Computed values

1. rhombohedral AgNiF2 in R-3m: AM05 (remark: doubtful) DOS near E_F (about ±0.2 eV) 0.483 states/eV per atom, spin polarization near E_F -85.01 %
2. triclinic Ag2Au8Cr(100) surface in P-1, 9.8 Å film: rMS-RPBEl (remark: not the ground state) DOS near E_F (about ±0.2 eV) 0.379 states/eV per atom, spin polarization near E_F 0.52 %, highest spin magnetic moment among all atomic sites 3.827 μ_B